First-principles data

[PBEsol] In1 Sb1 Te4 (010) (C2/m, #12), 4.3 Å film: mean nearest-neighbour distance = 2.757 Å, slab thickness between the outermost nuclei = 3.052 Å, minimum interatomic distance = 2.739 Å
[HSE06] Cu2 In1 La1 O4 (11-20) (P-3m1, #164), 3.6 Å film: mean nearest-neighbour distance = 1.885 Å, slab thickness between the outermost nuclei = 1.980 Å, minimum interatomic distance = 1.788 Å
[r2SCAN] NbWMo2C2 (P21), (001) surface, 12.1 Å film: mean nearest-neighbour distance = 2.090 Å, slab thickness between the outermost nuclei = 10.68 Å, minimum interatomic distance = 2.010 Å
[r2SCAN] Mg2 Nb1 Pd3 (110) (P4/mmm, #123), 6.2 Å film: mean nearest-neighbour distance = 2.697 Å, slab thickness between the outermost nuclei = 4.619 Å, minimum interatomic distance = 2.658 Å
[HSE06] Cs3 Cu1 Rb2 Sb2 (11-20) (R-3m, #166), 12.5 Å film: mean nearest-neighbour distance = 3.222 Å, slab thickness between the outermost nuclei = 10.27 Å, minimum interatomic distance = 2.520 Å
[r2SCAN] La4HfAs5 (I4), (100) surface, 9.4 Å film: mean nearest-neighbour distance = 2.806 Å, slab thickness between the outermost nuclei = 8.799 Å, minimum interatomic distance = 2.585 Å
[HSE06] Ag2 Ge1 S1 Se2 (100) (Cmc2_1, #36), 18.2 Å film: mean nearest-neighbour distance = 2.400 Å, slab thickness between the outermost nuclei = 16.52 Å, minimum interatomic distance = 2.294 Å
[HSE06] Cd2 Se3 Zn1 (11-20) (P3m1, #156), 6.3 Å film: mean nearest-neighbour distance = 2.515 Å, slab thickness between the outermost nuclei = 4.679 Å, minimum interatomic distance = 2.395 Å
[HSE06] Bi1 K1 Te2 (11-20) (R-3m, #166), 4.5 Å film: mean nearest-neighbour distance = 3.018 Å, slab thickness between the outermost nuclei = 2.342 Å, minimum interatomic distance = 2.855 Å
[PBEsol] Au6GeBi2 (P-3m1), (10-10) surface, 10.1 Å film: mean nearest-neighbour distance = 2.686 Å, slab thickness between the outermost nuclei = 8.181 Å, minimum interatomic distance = 2.512 Å
[r2SCAN] CoMoP2 (P63/mmc), (11-20) surface, 8.2 Å film: mean nearest-neighbour distance = 2.231 Å, slab thickness between the outermost nuclei = 6.739 Å, minimum interatomic distance = 2.106 Å
[r2SCAN] Au3 In3 Sn1 (11-20) (R-3, #148), 8.2 Å film: mean nearest-neighbour distance = 2.742 Å, slab thickness between the outermost nuclei = 6.516 Å, minimum interatomic distance = 2.677 Å
[PBEsol] Gd1 O2 (010) (C2/m, #12), 7.8 Å film: mean nearest-neighbour distance = 1.952 Å, slab thickness between the outermost nuclei = 5.867 Å, minimum interatomic distance = 1.478 Å
[r2SCAN] Bi4 Pd1 Rh1 (101) (P4/mmm, #123), 11.6 Å film: mean nearest-neighbour distance = 2.859 Å, slab thickness between the outermost nuclei = 9.660 Å, minimum interatomic distance = 2.821 Å
[PBEsol] Al2 Ga1 V5, (100)-oriented slab, about 9 Å thick ({110} on the underlying tetragonal axes), with In for the outermost Al: mean nearest-neighbour distance = 2.563 Å, thickness between the outermost atoms = 8.181 Å, distance from a substituted site to the nearest host atom in the film = 2.831 Å
[r2SCAN+D3(BJ)] Hf1 Se4 Te1 (P2/m, #10), ultrathin sheet, 2 layers: mean nearest-neighbour distance = 2.697 Å, thickness between the outermost atoms = 9.370 Å, average spacing between neighboring layers = 6.178 Å
[PBEsol] Cl6 Pu1 Rb2 (10-10) (P-3m1, #164), 18.8 Å film: mean nearest-neighbour distance = 2.763 Å, slab thickness between the outermost nuclei = 16.72 Å, minimum interatomic distance = 2.540 Å
[HSE06+D3] indium monosulfide (R-3m, #166), ultrathin sheet, 2 layers: mean nearest-neighbour distance = 2.518 Å, thickness between the outermost atoms = 13.43 Å, average spacing between neighboring layers = 8.328 Å
[r2SCAN] Ba1 Ni2 Sb1 Sn1 (100) (P4/nmm, #129), 9.0 Å film: mean nearest-neighbour distance = 2.656 Å, slab thickness between the outermost nuclei = 7.129 Å, minimum interatomic distance = 2.473 Å
[r2SCAN] Cu1 Ni2 Ru1 (11-20) (R3m, #160), 7.7 Å film: mean nearest-neighbour distance = 2.407 Å, slab thickness between the outermost nuclei = 6.402 Å, minimum interatomic distance = 2.327 Å
[HSE06] Ca1 Rb2 Se4 Zn2 (010) (C2/m, #12), 4.1 Å film: mean nearest-neighbour distance = 2.622 Å, slab thickness between the outermost nuclei = 4.180 Å, minimum interatomic distance = 2.306 Å
[HSE06+D3] I1 Si2 Te2 (P-1, #2), ultrathin sheet, 1 layer: mean nearest-neighbour distance = 2.435 Å, thickness between the outermost atoms = 5.326 Å, length of lattice vector a = 6.861 Å, lattice constant b = 7.535 Å
[r2SCAN] Al1 Au1 S2 (101) (P4_2/m, #84), 8.3 Å film: mean nearest-neighbour distance = 2.237 Å, slab thickness between the outermost nuclei = 7.890 Å, minimum interatomic distance = 2.113 Å
[r2SCAN] As1 Ga1 In1 N1 (110) (Pmc2_1, #26), 9.9 Å film: mean nearest-neighbour distance = 2.098 Å, slab thickness between the outermost nuclei = 8.734 Å, minimum interatomic distance = 1.824 Å
[r2SCAN] Zr2IrP (P21/m), (010) surface, 7.6 Å film: mean nearest-neighbour distance = 2.573 Å, slab thickness between the outermost nuclei = 5.783 Å, minimum interatomic distance = 2.476 Å
[r2SCAN] As1 La1 Pt1 (11-20) (P-6m2, #187), 8.7 Å film: mean nearest-neighbour distance = 2.666 Å, slab thickness between the outermost nuclei = 6.845 Å, minimum interatomic distance = 2.480 Å
[r2SCAN+D3(BJ)] Nb1 Te4 Zr1 (C2/m, #12), ultrathin sheet, 1 layer: mean nearest-neighbour distance = 2.836 Å, thickness between the outermost atoms = 3.650 Å, length of lattice vector a = 3.824 Å, lattice constant b = 6.623 Å
[PBEsol] AmP (Fm-3m), (110) surface, 6.0 Å film: mean nearest-neighbour distance = 2.748 Å, slab thickness between the outermost nuclei = 3.831 Å, minimum interatomic distance = 2.734 Å
[r2SCAN] Ge1 Hg1 S1 (11-20) (P3m1, #156), 8.9 Å film: mean nearest-neighbour distance = 2.492 Å, slab thickness between the outermost nuclei = 7.404 Å, minimum interatomic distance = 2.288 Å
[HSE06] Cd3 Mg1 S1 Te3 (11-20) (R3m, #160), 8.9 Å film: mean nearest-neighbour distance = 2.668 Å, slab thickness between the outermost nuclei = 7.512 Å, minimum interatomic distance = 2.475 Å
[r2SCAN] La1 Rh1 Sn2 (100) (Cmcm, #63), 9.0 Å film: mean nearest-neighbour distance = 2.742 Å, slab thickness between the outermost nuclei = 7.482 Å, minimum interatomic distance = 2.564 Å
[r2SCAN] VPd6Cu5 (Cmmm), (010) surface, 5.8 Å film: mean nearest-neighbour distance = 2.563 Å, slab thickness between the outermost nuclei = 3.975 Å, minimum interatomic distance = 2.553 Å